Computed values

[r2SCAN+SOC] InAlB2Sb4 (space group Pmm2): average volume per atom = 25 Å3/atom
[SG4] orthorhombic LaNi₃Rh₂ (space group Cmmm): average volume per atom = 15 Å3/atom
[GGA-PBEsol] orthorhombic BaEuIr₂Ge₆ (space group Amm2): average volume per atom = 20 Å3/atom
[GGA-PBEsol] tetragonal ordered Mg₀.₅Cd₀.₅O (space group I-42d), at 12 GPa: average volume per atom = 12 Å3/atom
[SevenNet-l3i5 (machine-learned potential)] cubic ScIrCo₄ (space group F-43m): average volume per atom = 13 Å3/atom
[GGA-PBEsol] tetragonal ZnY₂ScC (space group P4/mmm): average volume per atom = 21 Å3/atom
[PET-MAD-S 1.6 (machine-learned potential)] rhombohedral ordered GeS₀.₁₂₅Se₀.₃₇₅Te₀.₅ (space group R-3m): average volume per atom = 24 Å3/atom
[PET-MAD-S 1.6 (machine-learned potential)] hexagonal ordered Hf₀.₅Zr₁.₅NbN₃ (space group P-6m2): average volume per atom = 11 Å3/atom
[GGA-PBEsol] trigonal Al₃NP₂ (space group P3m1), at 20 GPa: average volume per atom = 14 Å3/atom
[r²SCAN] rhombohedral CuGeAsSe (space group R3m): average volume per atom = 22 Å3/atom
[MACE-MPA-0 (machine-learned potential)] tetragonal SrAu₂Zn₂ (space group I4/mmm): average volume per atom = 22 Å3/atom
[PET-OMAD-S (machine-learned potential)] tetragonal MgTlAs (space group P4/nmm): average volume per atom = 25 Å3/atom
[LDA] Ca2PdO4 (space group Cmmm): average volume per atom = 14 Å3/atom
[r²SCAN] rhombohedral Rh₃In₄ (space group R-3m): average volume per atom = 18 Å3/atom
[rVV10] Sc2Cl2I3Br (space group P1): average volume per atom = 34 Å3/atom
[SevenNet-0 (machine-learned potential)] tetragonal YZnSn₂ (space group P4/nmm): average volume per atom = 24 Å3/atom
[PET-OMat-S (machine-learned potential)] orthorhombic Si₃C (space group Pmn2₁): average volume per atom = 15 Å3/atom
[LDA] cubic PdAl₂ (space group Fm-3m): average volume per atom = 17 Å3/atom
[CHGNet 0.3.0 (machine-learned potential)] triclinic Sr₄ZrPb₃O₁₂ (space group P-1), under biaxial strain of -0.8% in the (010) plane: average volume per atom = 15 Å3/atom
[MACE-MPA-0 (machine-learned potential)] tetragonal FePd₂Cu (space group P4/mmm): average volume per atom = 14 Å3/atom
[GGA-PBEsol] monoclinic ZnSnSbP (space group Cc): average volume per atom = 26 Å3/atom
[HSE] rhombohedral ordered Cd₀.₂₅Hg₀.₇₅Se (space group R3m), at 0.5 GPa: average volume per atom = 29 Å3/atom
[r2SCAN+SOC] monoclinic PdPtAgS₃ (space group C2/m): average volume per atom = 19 Å3/atom
[GGA-PBEsol] orthorhombic PbCdSe₂ (space group Pmc2₁): average volume per atom = 32 Å3/atom